DFT results

When trigonal Hf2N2Se (space group P-3m1) (at 300 kelvin) is calculated with r²SCAN, the κL along a is 19 W/(m K), the b-axis lattice thermal conductivity is 19 W/(m K) and the κL along c is 7.8 W/(m K).